Calculated properties

Q: What does transition-state theory on HSE06-D3(BJ)//r2SCAN+rVV10 give for the reaction O-H* + Hf(NMe2)4 → O-Hf(NMe2)3* + HNMe2 (Hf(NMe2)4 = tetrakis(dimethylamido)hafnium) at a full inhibitor layer of 1,2-ethanedithiol (bound by ethanedithiol + OH* → C2H5S2* + H2O; 3.3 per nm²) on amorphous HfO2 surface with an OH density of 6.7 nm⁻² (1.19 nm² slab cell, gas phase at 10 Pa) (remark: not checked against measurements; from a constrained structure, not a true saddle; one patch of a glass that a learned potential made; with estimated vibrations)?
A: The log k (base 10, k in s⁻¹) for the surface reaction from the adsorbed state at 250 °C is -4.9.